DFT results

We ran r2SCAN+rVV10//rev-vdW-DF2 on Ru(dmbd)(CO)3 adsorbed on Ru(0001) precovered with 7.5 H per nm² (1.59 nm² cell, dmbd: 2,3-dimethylbutadiene) (remark: the same calculation in rev-vdW-DF2 missed its lab check on clean surfaces; a ligand is bound by another atom than usual) and found that its adsorption energy, with more negative values meaning stronger binding is -4.10 eV. When WOCl₄/H/Si₀.₅Ge₀.₅(100)-(2×1) with 1 ML H, i.e. one H per surface dimer atom (not dissociated, surface concentration 0.82E14 cm-2) is calculated with HSE06-D3//r2SCAN+rVV10 (remark: not checked against measurements; the gap nearly closes, so it's sensitive to the cell and method; one random arrangement of the alloy), the Ead (negative values indicate attraction to the surface) is -0.97 eV. We ran r2SCAN+rVV10 on BuPO3H2 adsorbed on α-cristobalite SiO2(101) with 4.9 single silanols per nm² (coverage 0.61 per nm², intact) (remark: this method missed its lab check) and found that its Ead (negative values indicate attraction to the surface) is -1.40 eV. When H2S adsorbed on GaN(0001), with NH2 on three in four of the top Ga atoms and NH3 on the rest (coverage 0.95 per nm², intact) is calculated with r2SCAN+rVV10 (remark: not checked against measurements; the slab has an unscreened polarization field), the Ead (negative values indicate attraction to the surface) is -0.26 eV. We ran RPBE-D3//r2SCAN+rVV10 on aniline adsorbed on hydroxylated bixbyite Y2O3(111), with 3.1 bridging OH per nm² (not dissociated, surface concentration 0.52E14 cm-2) (remark: not checked against measurements; a bond of the surface opens) and found that its Ead (negative values indicate attraction to the surface) is -1.29 eV. We ran HSE06-D3//r2SCAN+rVV10 on Si₂Cl₆ adsorption on fluorinated monoclinic HfO₂(001), bridging F coverage 7.6 nm⁻² (not dissociated, surface concentration 0.95E14 cm-2) (remark: not checked against measurements; partly dissociated, with a bond stretched by over 18%; one of several forms of this termination; the surface is metastable, as it has a lower form) and found that its Ead (negative values indicate attraction to the surface) is -2.26 eV. When MgCp2 adsorbed on hydroxylated anatase TiO2(001), with 4.7 terminal OH per nm² (not dissociated, surface concentration 0.78E14 cm-2) is calculated with RPBE-D3//r2SCAN+rVV10 (remark: not checked against measurements; partly dissociated, with a bond stretched by over 18%; the real surface's reconstruction is left out), the Ead (negative values indicate attraction to the surface) is -0.73 eV. We ran RPBE//rev-vdW-DF2 on Al(N(CH3)2)2(CH3) adsorbed on Al-terminated Al3Ti(110) (remark: the same calculation in rev-vdW-DF2 missed its lab check) and found that its adsorption energy, with more negative values meaning stronger binding is -1.10 eV and its E_form using solid Al and CH₄, NH₃ and H₂ gases as references is 3.82 eV. We ran RPBE//rev-vdW-DF2 on HCl adsorbed on Rh(111) with an I precoverage of 6.0 nm⁻² (cell cross-section 1.01 nm^2) (remark: the same calculation in rev-vdW-DF2 missed its lab check on clean surfaces) and found that its adsorption energy, with more negative values meaning stronger binding is 0.11 eV. We ran HSE06-D3//r2SCAN+rVV10 on H₂S/α-Al₂O₃(0001), hydroxylated (terminal OH: 5.1 nm⁻², bridging OH: 5.1 nm⁻²) (not dissociated, surface concentration 0.73E14 cm-2) (remark: not checked against measurements) and found that its Ead (negative values indicate attraction to the surface) is -0.53 eV. We ran RPA+rSE@PBEsol//r2SCAN+rVV10 on SiCl₄ on the Si(100)-(2×1):Br surface, one Br on every dimer atom (not dissociated, surface concentration 0.85E14 cm-2) (remark: not checked against measurements) and found that its Ead (negative values indicate attraction to the surface) is -0.30 eV. When thiophene adsorbed on bare Ge(100), with buckled dimers (p(2×2)) (coverage 0.78 per nm², intact) is calculated with HSE06-D3//r2SCAN+rVV10 (remark: the same calculation in r2SCAN+rVV10 missed its lab check), the Ead (negative values indicate attraction to the surface) is -1.27 eV. When SiI₃N(C(CH₃)(NCH₃))(CH₃) adsorbed on the mixed Ni/Si-terminated NiSi(111) surface is calculated with rev-vdW-DF2 (remark: this method missed its lab check; a lower, chelated state may have been missed; some starts fell apart, so it may be short-lived), the adsorption energy, with more negative values meaning stronger binding is -1.20 eV and the formation energy referenced to gas-phase CH₄, NH₃, SiH₄, HI and H₂ is 0.63 eV. When O₂ adsorbed on Co(0001) precovered with 1 ML H in fcc hollows (not dissociated, surface concentration 1.19E14 cm-2) is calculated with r2SCAN+rVV10 (remark: not checked against measurements; at best metastable, as a reacted form is lower in r2SCAN+rVV10), the Ead (negative values indicate attraction to the surface) is -0.13 eV. We ran rev-vdW-DF2 on HI(ads) on Mo(110) (remark: this method missed its lab check; some starts fell apart, so it may be short-lived) and found that its adsorption energy, with more negative values meaning stronger binding is -0.91 eV. When SiCl₄(ads) on Cu(111) is calculated with rev-vdW-DF2 (remark: this method missed its lab check), the adsorption energy, with more negative values meaning stronger binding is -0.38 eV and the formation energy relative to HCl(g), SiH₄(g) and H₂(g) is -3.54 eV. We ran RPA@PBEsol//r2SCAN+rVV10 on HF adsorbed on the β-Si₃N₄(0001) surface bearing 6.0 F and 6.0 NH groups per nm² (not dissociated, surface concentration 0.67E14 cm-2) (remark: not checked against measurements) and found that its Ead (negative values indicate attraction to the surface) is -0.23 eV. When atomic F adsorbed on Pt(111), with a quarter layer of O in fcc hollows (2×2) (coverage 0.94 per nm²) is calculated with rev-vdW-DF2 (remark: not checked against measurements), the Ead (negative values indicate attraction to the surface) is -3.15 eV and the ΔE_ads relative to ½ F₂(g) is -1.97 eV. When IrH(PF3)4 adsorbed on Si-terminated IrSi(011) (axes b < a < c) precovered with 5.1 Cl per nm² (cell cross-section 1.57 nm^2) is calculated with r2SCAN+rVV10//rev-vdW-DF2 (remark: the same calculation in rev-vdW-DF2 missed its lab check on clean surfaces), the adsorption energy, with more negative values meaning stronger binding is -0.53 eV. We ran RPA@PBEsol//r2SCAN+rVV10 on (CH3)2AlCl adsorbed on unterminated Ir(111) (not dissociated, surface concentration 0.98E14 cm-2) (remark: not checked against measurements; partly dissociated, with a bond stretched by over 18%; counts from the monomer, though the vapour can be largely dimers) and found that its Ead (negative values indicate attraction to the surface) is -1.88 eV. We ran RPBE//rev-vdW-DF2 on the TiCl₄ adsorbate on a Si/Ti-terminated (131) slab of C54-type TiSi₂ (bulk axes a < b < c) (remark: the same calculation in rev-vdW-DF2 missed its lab check) and found that its adsorption energy, with more negative values meaning stronger binding is -1.53 eV and its formation energy with Ti(s), HCl(g) and H₂(g) as reference states is -6.20 eV. We ran RPBE//rev-vdW-DF2 on cyclo[C(CH₂CH₃)CH₂CH₂CH₂CH](ads) on RuAl(100), Al-terminated (remark: the same calculation in rev-vdW-DF2 missed its lab check) and found that its adsorption energy, with more negative values meaning stronger binding is 0.17 eV and its energy of formation from CH₄(g) and H₂(g) is 6.96 eV. When EtOH adsorbed on bare InP(110) (coverage 0.68 per nm², intact) is calculated with r2SCAN+rVV10 (remark: this method missed its lab check), the Ead (negative values indicate attraction to the surface) is -1.09 eV. We ran rev-vdW-DF2 on adsorbed AlI(N(CH₃)₂)2 on the aluminum-terminated (110) surface of Al₃Ta (remark: this method missed its lab check) and found that its adsorption energy, with more negative values meaning stronger binding is -3.22 eV and its formation energy relative to Al(s), CH₄(g), NH₃(g), HI(g) and H₂(g) is -0.92 eV.